DFT results

When Se on O's site in monoclinic HfO2 in P21/c (charge +3, spin 1/2, on the O site with 3 Hf at a mean 2.08 Å, about C1 symmetry, nucleus: Hf with 6 O at 2.00 to 2.30 Å and 1 Se at 2.55 Å, 2.55 Å from the atom with the most spin) is calculated with DD-PBE0 on HSE06 geometries (remark: this charge is never the stable one; the isotropic part lacks core polarization), the A_iso(¹⁷⁷Hf) is -7.66 MHz and the ¹⁷⁷Hf dipolar HFC A_dip (A∥ = A_iso + 2A_dip) is 0.73 MHz.